Simulation summary

| Formula | Space group | Functional | Remark | Maximum local magnetic moment [μB] | Saturation magnetization [T] | abs(P(EF)) [%] | E(lowest non-FM order) − E(FM) [meV per magnetic atom] |
|---|---|---|---|---|---|---|---|
| Fe7Ga | Fm-3m | r2SCAN | - | 2.98 | 2.26 | 64 | 134 |
| UB2 | P6/mmm | r2SCAN | the magnetic order is undecided | 1.02 | 0.42 | 20 | 2 |
| GdNi4Sn | F-43m | r2SCAN | - | 7.03 | 0.00 | 0.0 | -2 |
| LiZr2RuS6 | R-3 | r2SCAN+rVV10 | - | 0.64 | 0.06 | 100 | 9 |